Calculated properties

crystal  symmetry  system  measured  functional  result
In4PAs2Sb  P3m1, no. 156  P3m1 ordering, 10% unlike pairs  -  GFN1-xTB (tight binding)  energy relative to the P3m1 order with 20% unlike pairs 2.522 meV/atom
Zr3S4  Cmmm  -1.5% biaxial strain in the (100) plane  -  PET-OMat-S (machine-learned potential)  energy relative to the unstrained cell 4.632 meV/atom; mean in-plane stress, positive in tension -2.570 GPa
AuCoSn8  C222, no. 21  -  -  PET-OMat-S (machine-learned potential)  volume 24.5 Å³ per atom
ZrSnS2Se2  Cm  +1.2% biaxial strain in the (100) plane  -  r2SCAN+D3(BJ)  volume 25.1 Å³ per atom
ZrSi  Pm-3m  -  ZrSi (B27, Pnma): band gap = 0 eV (metallic, no gap)  LDA  theoretical band gap 0.00 eV
InAlN2  P3m1  -1.5% biaxial strain in the (0001) plane  -  LDA  energy relative to the unstrained cell 6.204 meV/atom; mean in-plane stress, positive in tension -5.210 GPa
B3PAsSb  P3m1, no. 156  -  -  PET-OMAD-S (machine-learned potential)  shear modulus (Hill average) 96.53 GPa; Young's modulus (Hill average) 232.1 GPa; elastic constant C11 268.1 GPa; elastic constant C12 65.05 GPa; elastic constant C13 51.18 GPa; elastic constant C33 297.4 GPa
Tl2O  -  free-standing 2D crystal, +3% in-plane biaxial strain  -  HSE06@PBE  theoretical smallest direct gap 1.672 eV
TaSiC2  P3m1, no. 156  -  -  PBEsol  lattice constant a 3.199 Å; lattice constant c 16.45 Å; density 7.962 g/cm³; mean distance to the nearest neighbour 1.957 Å
ZrHf3O8  Pmmm  -  -  MACE-MPA-0 (machine-learned potential)  volume 12.9 Å³ per atom
MgSnZn2O4  C2/m, no. 12  -  -  HSE06@PBE  theoretical band gap 1.71 eV
VO2(B)  C2/m  +5.4% shear strain between [010] and [001]  -  PBEsol  density of states within about 0.4 eV of the Fermi level 0.432 states/eV per atom; spin polarisation near the Fermi level 82.10 %; largest spin moment on one atom 0.790 μB; energy relative to the unstrained cell 6.543 meV/atom; shear stress 3.516 GPa
rutile GeO2  P4_2/mnm, no. 136  -2% biaxial strain parallel to (001)  -  revTPSS  energy relative to the unstrained cell 16.56 meV/atom; mean in-plane stress, positive in tension -8.592 GPa
Na2ZrWCl6  P-3m1  -  -  PBE  hole mass (harmonic mean over directions) 0.250 m_e
α-Zr  P63/mmc  -  -  PW91+SOC  density of states within about 0.2 eV of the Fermi level 1.025 states/eV per atom
MnRhCd2  Fm-3m, no. 225  P = 3 GPa  -  PBE  volume 16.7 Å³ per atom